monoclinic Ti2Se3 (P21/m), neutral Se vacancy defect (3-fold site), calculated in a cell of 30 atoms by r²SCAN -> density of electronic states g(E) within roughly 0.4 eV on either side of the Fermi level 0.789 states/eV per atom
CrTeSe4 (P2/m) by rev-vdW-DF2 -> density of electronic states g(E) within roughly 0.4 eV on either side of the Fermi level 0.349 states/eV per atom, spin polarization near the Fermi level 49.98 %, max. atomic spin moment m_s 2.565 Bohr magnetons, enthalpy of mixing ΔH_mix from the P-3m1 end members TeSe2 and CrSe2 16.31 meV atom⁻¹
HfTi3C2 (P63/mmc), neutral H interstitial, 48-atom cell by PBEsol -> density of electronic states g(E) within roughly 0.4 eV on either side of the Fermi level 0.611 states/eV per atom
ZrAgZnSn (Pmmm) by HSE06 -> density of electronic states g(E) within roughly 0.4 eV on either side of the Fermi level 0.291 states/eV per atom
orthorhombic BaPt2As (Fddd) by PBEsol -> density of electronic states g(E) within roughly 0.4 eV on either side of the Fermi level 0.413 states/eV per atom
monoclinic B3NPAs (Cm), neutral B antisite on the As site, calculated in a cell of 24 atoms by HSE06 -> density of electronic states g(E) within roughly 0.4 eV on either side of the Fermi level 0.076 states/eV per atom
orthorhombic Cu6InSi (Pmm2), neutral Si antisite on the Cu site (site 4 of 4), calculated in a cell of 32 atoms by HISS -> density of electronic states g(E) within roughly 0.4 eV on either side of the Fermi level 0.196 states/eV per atom
tetragonal CaAuF4 (I4/mcm), neutral F vacancy defect, calculated in a cell of 24 atoms by HSE06 (remark: doubtful: the average over energy may be far from the value at the Fermi level itself, and can even change the other way) -> density of electronic states g(E) within roughly 0.4 eV on either side of the Fermi level 0.328 states/eV per atom
tetragonal ScTiSi (P4/nmm), Ta-on-Ti substitution, 1 out of 8 by SCAN -> density of electronic states g(E) within roughly 0.4 eV on either side of the Fermi level 0.776 states/eV per atom
C40 TaSi2 (P6422) by rSCAN -> density of electronic states g(E) within roughly 0.4 eV on either side of the Fermi level 0.277 states/eV per atom
tetragonal CoNi3CuAl5 (P4mm), neutral Ni antisite on the Cu site, calculated in a cell of 40 atoms by PBEsol -> density of electronic states g(E) within roughly 0.4 eV on either side of the Fermi level 0.428 states/eV per atom, spin polarization near the Fermi level 2.86 %, net spin magnetic moment per cell 1.043 Bohr magnetons, max. atomic spin moment m_s 0.305 Bohr magnetons
L12 Pd3Cu, Co-on-Cu substitution, 1 out of 8 by PBEsol (remark: doubtful) -> density of electronic states g(E) within roughly 0.4 eV on either side of the Fermi level 1.071 states/eV per atom, spin polarization near the Fermi level -12.74 %, net spin magnetic moment per cell 2.55 Bohr magnetons
hexagonal TiCoSi (P-62m), Mg-on-Ti substitution, with 11.1% magnesium by r²SCAN -> density of electronic states g(E) within roughly 0.4 eV on either side of the Fermi level 0.617 states/eV per atom
V4SiSb2 (C2/c), Ge substituting for Si, 1 in 4 by optB88-vdW -> density of electronic states g(E) within roughly 0.4 eV on either side of the Fermi level 0.873 states/eV per atom
IrCu2Al3 (P4/mmm), neutral Al-on-Cu antisite, 24-atom cell by TASK -> density of electronic states g(E) within roughly 0.4 eV on either side of the Fermi level 0.264 states/eV per atom
monoclinic TiAl7 (P2/m), neutral Al antisite on the Ti site, calculated in a cell of 32 atoms by HISS -> density of electronic states g(E) within roughly 0.4 eV on either side of the Fermi level 0.355 states/eV per atom
Au4Ga3Sn3 (P3m1), neutral Au vacancy (site 4 of 4), 40-atom cell by r²SCAN+SOC -> density of electronic states g(E) within roughly 0.4 eV on either side of the Fermi level 0.340 states/eV per atom
tetragonal V5CrPd2 (P-4m2) by PBEsol -> density of electronic states g(E) within roughly 0.4 eV on either side of the Fermi level 1.316 states/eV per atom, spin polarization near the Fermi level -3.42 %, VRH shear modulus G 85.10 GPa, polycrystalline Young's modulus (Hill) 223.8 GPa, highest phonon frequency at q = 0 for the cell used in the calculation 281.0 cm-1, max. atomic spin moment m_s 1.154 Bohr magnetons
LaNiGe3 (I4mm), Al substituting for Ge (5-fold site), 1 in 15 by LDA -> density of electronic states g(E) within roughly 0.4 eV on either side of the Fermi level 0.302 states/eV per atom
tetragonal Sr2PtCu3As4 (P-4m2) by rSCAN -> density of electronic states g(E) within roughly 0.4 eV on either side of the Fermi level 0.385 states/eV per atom
orthorhombic Ba2SrGe6 (Immm), Ta-on-Sr substitution, 1 out of 4 by HSE06 -> density of electronic states g(E) within roughly 0.4 eV on either side of the Fermi level 0.198 states/eV per atom
RhCo2Ni3Al6 (Amm2), neutral Co-on-Al antisite (next to 6 Al, 4 Co, 2 Ni and 2 Rh), 24-atom cell by PBEsol -> density of electronic states g(E) within roughly 0.4 eV on either side of the Fermi level 0.621 states/eV per atom, spin polarization near the Fermi level -19.07 %, net spin magnetic moment per cell 3.796 Bohr magnetons, max. atomic spin moment m_s 1.619 Bohr magnetons
cubic MnAl (Pm-3m) by PBEsol -> density of electronic states g(E) within roughly 0.4 eV on either side of the Fermi level 0.974 states/eV per atom, spin polarization near the Fermi level -76.44 %, max. atomic spin moment m_s 1.847 Bohr magnetons; vs experiment: MnAl (τ, P4/mmm): ordered moment = 1.94 μB (for Mn)
orthorhombic Sc4GeTe3 (Cmmm), I-on-Te substitution (site 2 of 2), 1 out of 12 by r²SCAN -> density of electronic states g(E) within roughly 0.4 eV on either side of the Fermi level 0.516 states/eV per atom
tetragonal Ir2CoNiAl4 (P4/mmm), neutral interstitial O, calculated in a cell of 32 atoms by PBEsol -> density of electronic states g(E) within roughly 0.4 eV on either side of the Fermi level 0.372 states/eV per atom, spin polarization near the Fermi level 5.97 %, net spin magnetic moment per cell 1.571 Bohr magnetons, max. atomic spin moment m_s 0.424 Bohr magnetons
Ti5V2C3 (R-3m), O substituting for C (site 1 of 2), 1 in 12 by LDA (remark: doubtful: the cells may differ in a second way, such as a distortion that only some of them made, so their differences needn't come from the stated change) -> density of electronic states g(E) within roughly 0.4 eV on either side of the Fermi level 0.844 states/eV per atom
tetragonal Nb8N (P42/mnm), S-on-N substitution, 1 out of 4 by HISS -> density of electronic states g(E) within roughly 0.4 eV on either side of the Fermi level 0.626 states/eV per atom
monoclinic VSn2TaTe7Se (Pm) by v2-sregTM -> density of electronic states g(E) within roughly 0.4 eV on either side of the Fermi level 0.497 states/eV per atom
Ag2CuSnSe4 (I-42m), neutral Ag-on-Sn antisite, 32-atom cell by HSE06 -> density of electronic states g(E) within roughly 0.4 eV on either side of the Fermi level 0.475 states/eV per atom
orthorhombic CaIrPtSi2 (Cmme) by r²SCAN+SOC -> density of electronic states g(E) within roughly 0.4 eV on either side of the Fermi level 0.348 states/eV per atom
NiSn4 (P4/nbm), Al substituting for Sn, 3.12% Al by HISS (remark: doubtful) -> density of electronic states g(E) within roughly 0.4 eV on either side of the Fermi level 0.336 states/eV per atom
Mg2Sc3Ag3 (P-1), neutral Ag-on-Sc antisite (next to 6 Ag, 4 Mg and 4 Sc), 32-atom cell by HISS -> density of electronic states g(E) within roughly 0.4 eV on either side of the Fermi level 0.474 states/eV per atom